Computed values

| Crystal | Symmetry | Case | Theory | Remark | Result |
|---|---|---|---|---|---|
| gas-phase dissociative electron attachment e⁻ + PdCp(NH2) → PdCp⁻ (rearranged) + NH2 | - | - | CCSD(T)//ωB97X-D3(BJ) | not checked against measurements; some of this molecule's thresholds have a large triples correction | thermochemical threshold energy at 0 K 1.12 eV |
| monoclinic zirconia | - | tantalum–carbon complex (Ta_Zr–C_O), charge 0, spin 1/2, on the O site with 4 Zr at a mean 2.21 Å, about C1 symmetry, nucleus: O with 3 Zr at 2.15 to 2.28 Å and 1 Ta at 2.21 Å, 2.54 Å from the atom with the most spin | HSE06 | this charge is never the stable one | isotropic ¹⁷O hyperfine coupling a -22.8 MHz; axial ¹⁷O hyperfine coupling b (A∥ = a + 2b) -9.35 MHz; quadrupole coupling eQVzz/h of ¹⁷O -1.55 MHz; field-gradient asymmetry η 0.47; net spin on the atom (in its Voronoi cell) 0.058 electrons; net s spin on the atom (in its PAW sphere) 0.003 electrons |
| gaseous ZnCl2(py) | - | name: dichloro(pyridine)zinc | G0W0@ωB97X-D3(BJ)//ωB97X-D3(BJ) | - | binding energy of occupied level 1 (counted from the highest, with levels of like energy grouped) 10.6 eV |
| thermal atomic layer deposition of NiAl on the Al/Ni-terminated NiAl(110) surface using sequential NiCl2(tmeda), AlI3 and H2 pulses | - | doses: 10 Pa for 2 s then 100 Pa for 10 s then 100 Pa for 10 s, with 5 s purges, tmeda: tetramethylethylenediamine | a mean-field microkinetic model on r2SCAN+rVV10//rev-vdW-DF2 (worse than guessing on published processes) | this model missed its lab check; the model has no sink for the precursor's carbon, so any that stays limits growth; the precursor may be bound too weakly, as this method favours another spin; no growth of NiAl, with solid AlN favoured; that may be false, as this functional puts deposition too far uphill | net Al growth per cycle (200 °C) -0.0058 atoms/nm²; net Ni growth per cycle (200 °C) 0.015 atoms/nm² |
| amorphous phase of InGaZnO4 (3 K/ps quench) | - | O atom (bonded to 1 In, 1 Ga and 2 Zn; 2.54 Å from the defect) at an O vacancy (charge +2; the missing O was bonded to 2 Ga and 2 Zn; nearest metals Ga at 2.1 Å, Zn at 2.2 Å, Zn at 2.3 Å, Ga at 2.4 Å and In at 3.4 Å) | LAK on r2SCAN geometries | such values missed their lab check; a learned potential made the glass | quadrupole coupling C_Q of ¹⁷O 0.79 MHz |
| amorphous In-Zn-O with In:Zn = 1:3 | - | O atom (bonded to 1 In and 3 Zn; 3.37 Å from the defect) at an O vacancy (charge +2; the missing O was bonded to 4 Zn; nearest metals Zn at 1.9 Å, Zn at 2.1 Å, Zn at 2.4 Å, Zn at 2.9 Å and Zn at 2.9 Å) | LAK on r2SCAN geometries | such values missed their lab check; a learned potential made the glass | quadrupole coupling C_Q of ¹⁷O -2.80 MHz |
| single C atom inserted into amorphous W4N | - | in one cell, at the most stable site, with nearby atoms W 2.14, W 2.14, W 2.17, W 2.26, W 2.29, W 2.42, W 2.43 Å away | r2SCAN | a learned potential made the glass | Bader charge of C -1.58 e; rough partial volume of C 3.0 Å³; largest displacement of a host atom (one of W) 0.26 Å |
| Si2=N• dangling bond near the Si3N4/polar Al0.25Ga0.75N interfaces | - | 4.8 Å into the amorphous Si3N4 from interface 2, the N face, (000-1), of Al0.25Ga0.75N against Si3N4, total charge 0, reaction: N-H + H′2 → N-H′ + HH′ | r2SCAN | one path at one site in one model; more than one step, with one saddle converged; HSE06 and r2SCAN have different tops; not checked against measurements | forward barrier 1.67 eV; reverse barrier 1.67 eV |
| amorphous In-Ga-O with In:Ga = 1:1 | - | In atom (neighbours O at 2.05, 2.06 and 2.08 Å; nearest metal In at 3.19 Å; 1.56 Å from the defect) with the most spin in its sphere at an O vacancy with one H 3.4 Å away (charge 0; as H on metal; the missing O was bonded to 3 In and 1 Ga; the metals nearest to the vacant site are In at 1.6 Å, Ga at 2.2 Å, In at 2.3 Å, In at 3.3 Å and Ga at 3.6 Å) | r2SCAN | not checked against measurements; a learned potential made the glass; this method's Ga and In couplings were 30 to 70% too small in two measured radicals; the isotropic part lacks core polarization; this form is never the stable one in HSE06 | isotropic ¹¹⁵In hyperfine coupling 3321 MHz; principal ¹¹⁵In hyperfine value (smallest in size) 3220 MHz; principal ¹¹⁵In hyperfine value (middle in size) 3224 MHz; principal ¹¹⁵In hyperfine value (largest in size) 3519 MHz |
| β-gallium oxide | C2/m, #12 | magnesium–hafnium complex (Mg_Ga–Hf_Ga), charge +1, spin 1/2, on the Ga site with 6 O at a mean 2.00 Å and the Ga site with 6 O at a mean 2.00 Å, about C1 symmetry, nucleus: Ga with 4 O at 1.81 to 1.92 Å, 1.92 Å from the atom with the most spin | DD-PBE0 on HSE06 geometries | the isotropic part lacks core polarization | isotropic ⁶⁹Ga hyperfine coupling a -74.8 MHz; axial ⁶⁹Ga hyperfine coupling b (A∥ = a + 2b) 2.12 MHz |
| V_Si near the SiO2/Si(111) interface | - | 4.7 Å into the Si from interface 2, at a site bonded to 4 Si | TASK | one site in one model; one charge is only metastable; the same calculation in HSE06 missed its lab check | transition level above valence band of Si (+1/0) -0.33 eV; transition level above valence band of Si (-1/-2) 1.26 eV |
| BeCu | Pm-3m, #221 | in tension along [110], other stresses relaxed | PBEsol | - | true tensile stress (at 1% tensile strain) 2.11 GPa; true tensile stress (at 2.5% tensile strain) 5.10 GPa; true tensile stress (at 5% tensile strain) 10.2 GPa |
| Al3Ru2 | I4/mmm, #139 | nickel diffusion by exchange with a vacancy, on Ru's site, paired with a vacancy of Ru, rich limits set by the pure elements or spontaneous vacancies, ignoring other compounds | optB86b-vdW on r2SCAN geometries | the same calculation in r2SCAN missed its lab check; an upper bound; diffusion in real samples may be far faster | activation energy of diffusion with equilibrium vacancies (Ru-rich) 5.31 eV; activation energy of diffusion with equilibrium vacancies (Al-rich) 3.64 eV |
| SnO2 (P42/mnm) with Te on 4.17% of the Sn sites (1.1×10²¹ cm⁻³) | - | periodic array of neutral dopants, at the undoped r2SCAN lattice, no spin-orbit coupling | r2SCAN | not checked against measurements | shift of the valence band edge on doping (aligned at the host's cores) -0.025 eV; spectral weight kept by the valence band edge 99 %; share of the valence band edge on Te 0.0 % |
| an extra Ge atom in amorphous Zr2Al2O7 | - | charge +1, Fermi level at mid-gap, mean over cells' lowest sites | PBEsol on r2SCAN geometries | not checked against measurements; a learned potential made the glass; charge or spin leaves the guest in some cells | solution energy (against bulk Ge) 1.94 eV; solution energy (against a free Ge atom) -2.21 eV |
| Si-H bond cleavage in Si(SiH3)3-H (Si cluster model) by aqueous HF | - | no further explicit waters, etchant at 1 mol/L, direct path with no adduct | PBE0-D3(BJ)/SMD//B3LYP-D4 | this method missed its lab check; the change with temperature is unreliable | log10 of the Eyring rate per bond in s⁻¹ (80 °C, 1 mol/L of etchant) -13.8 |